formula; space group; functional; CIE L*; colour parameter a*; b* coordinate in CIELAB colour space; C*ab
Ca2Cu4SnAs3; P-4m2, #115; r2SCAN; 67; 3; -4; 5